Within r2SCAN, Gd substituting for Ce (GdCe) in cubic ceria is found to have a Bader charge of the Gd atom (defect charge +2) of 2.21 e, a Bader charge of the Gd atom (defect charge +1) of 2.22 e and a Bader charge of the Gd atom (defect charge -1) of 2.22 e.